According to optB88-vdW, rhombohedral Al₅P₂As₃ (R3m, rhombohedral) (remark: doubtful: it includes the strain energy of another functional's geometry) has a ΔH_f of -0.64 eV per atom.

According to LDA, rhombohedral SnGe₄SSe₄ (R3m, rhombohedral) (remark: doubtful: it relaxed to a cell whose proportions differ from the given one's by over 8%) has a ΔH_f of -0.31 eV per atom.

At the PET-OMat-S (machine-learned potential) level, orthorhombic NbW₂Si₆ (C222, orthorhombic) shows a ΔH_f of -0.36 eV per atom.

At the LDA level, InGa2Al3Sb6 (P3m1) (remark: doubtful: it includes the strain energy of another functional's geometry) shows a ΔH_f of -0.10 eV per atom.

At the PET-OMat-S (machine-learned potential) level, tetragonal YHf₂Rh₃ (P4/mmm, tetragonal) shows a ΔH_f of -0.88 eV per atom.

At the r2SCAN level, rhombohedral ScFeB₂O₆ (R-3, rhombohedral) (remark: not the ground state) shows a ΔH_f of -2.69 eV per atom.

According to PBEsol, RuNi2Al3 (P4/mmm) has a ΔH_f of -0.68 eV per atom.

At the LDA level, cubic HfCu₄Al (F-43m, cubic) shows a ΔH_f of -0.20 eV per atom.